Simulation summary

When substitutional Os solute on the Nb site at a coherent (112) twin boundary in columbium (Nb) (space group Im-3m, cubic) (with an in-plane translation away from the ideal structure) is calculated with r²SCAN, the Bader charge of Os (on the site nearest the fault plane) is -1.83 e, the distance from Os to its nearest atom (on the site nearest the fault plane) is 2.745 Å, the Bader charge of Os (far from the fault) is -1.87 e, the distance from Os to its nearest atom (far from the fault) is 2.79 Å and the relaxation volume (far from the fault) is -5.6 Å³.